Computed values

compound	system	method	remark	result
EtCOOH adsorbed on bare NiAl(110)	1.08 intact molecules per nm²	rev-vdW-DF2	-	d_min(O_ads-Al_surf) 1.94 angstrom
H2O on clean AlN(10-10)	coverage 1.08 per nm², reacted: split into OH (on Al) and H (on N), 1 O-H bond opened	r2SCAN+rVV10	-	d_min(O_ads-Al_surf) 1.72 angstrom; d_min(H_ads-N_surf) 1.02 angstrom
EtOH adsorbed on bare Al(111)	coverage 0.91 per nm², intact	r2SCAN+rVV10	-	d_min(O_ads-Al_surf) 2.02 angstrom; largest adsorption-induced change in C-O bond length 0.033 angstrom
iPrOH adsorbed on amorphous Al2O3 with 7.2 OH per nm²	0.90 intact molecules per nm²	r2SCAN+rVV10	one small patch, and a learned potential made the glass; the surface is metastable, as it has a lower form	d_min(O_ads-Al_surf) 1.97 angstrom; largest adsorption-induced change in C-O bond length 0.038 angstrom
hfac adsorbed on Al-terminated θ-CuAl2(001)	hfac: hexafluoroacetylacetonate	rev-vdW-DF2	the surface itself rearranges	d_min(O–Al), adsorbate O to surface Al 1.82 angstrom; d_min(C–Al), adsorbate C to surface Al 2.05 angstrom; longest oxygen-carbon bond length in the adsorbate 1.51 angstrom; r_max(C–C), adsorbate-internal bonds 1.53 angstrom; longest carbon-fluorine bond length in the adsorbate 1.38 angstrom
CH3O/Al3Ta(110) (Al-terminated)	-	rev-vdW-DF2	-	d_min(O–Al), adsorbate O to surface Al 1.91 angstrom; d(C–H) in the adsorbate 1.10 angstrom; d(C–O) in the adsorbate 1.45 angstrom